Simulation summary

HoN<sub>2</sub>Y (R-3m, no. 166) by HSE (remark: 4f levels left out) → calculated least direct gap 1.46 eV
CdGaInSe<sub>3</sub>Te (P1, no. 1) by r2SCAN+rVV10 → energy above hull 18 meV/atom, cohesive energy 3.16 eV/atom, density 5.40 g/cm³, formation energy with spin-orbit coupling -0.643 eV/atom